DFT results

monoclinic HfO2 (space group P21/c), Sc on Hf's site next to W on Hf's site, charge 0, spin 1/2, about C1 symmetry, nucleus: Sc with 7 O at 2.05 to 2.31 Å, part of the defect, 3.26 Å from the atom with the most spin
functional: PBEsol on HSE06 geometries
remark: not checked against measurements
nuclear quadrupole coupling constant of ⁴⁵Sc: -12.8 MHz

monoclinic zirconia (space group P21/c), scandium–chlorine defect pair (Sc_Zr–Cl_O), charge -1, spin 1/2, on the O site with 3 Zr at a mean 2.09 Å, about C1 symmetry, nucleus: Sc with 6 O at 2.03 to 2.61 Å and 1 Cl at 2.40 Å, part of the defect, 4.63 Å from the atom with the most spin
functional: DD-PBE0 on HSE06 geometries
remark: not checked against measurements
nuclear quadrupole coupling constant of ⁴⁵Sc: -16.7 MHz

wurtzite aluminum nitride (space group P63mc), vacancy–scandium defect pair (V_Al–Sc_Al), charge -2, spin 1/2, about C1 symmetry, nucleus: Sc with 5 N at 1.93 to 2.72 Å, part of the defect, 4.36 Å from the atom with the most spin
functional: r²SCAN on HSE06 geometries
remark: not checked against measurements
nuclear quadrupole coupling constant of ⁴⁵Sc: -31.9 MHz